Computed values

Within r²SCANh, La24Ga7SbO48 (Cm) is found to have an E_f of -3.33 eV/atom.
Within DFT-r2SCAN, Zr32IrTe31 (Cm) is found to have a compression modulus of 88 GPa.
Sr2Ru3O8 (C2/m) was studied in r²SCAN (on a learned potential's structures, which DFT didn't relax again where its forces were small, with any size correction from that potential's own relaxations), where its interstitial Cu migration barrier along the lowest-energy path equals 0.947 eV.
Zr5N6 (C2/m) was studied in DFT-r2SCAN, where its ρ_calc equals 6.33 g/cm3, its E_compound − E_competing phases equals 28 meV per atom, its cohesive energy (E_coh) equals 7.03 eV/atom and its D(E_F) equals 0.25 per eV per atom.
Within r²SCAN+rVV10, Cs2Pd2Cd (R-3m) is found to have an average volume per atom of 40.9 Å³ per atom.
Sr2(O2)F2 (C2/m) was studied in DFT-HSE06, where its calculated band gap E_g equals 5.47 eV.
Within DFT-r2SCAN, the (131) surface of Zr2S3 (C2/m) is found to have a specific surface energy of 0.61 J/m².
NiAs-type VP was studied in r²SCAN+rVV10, where its magnetic moment per atom equals 0.00 μB per atom.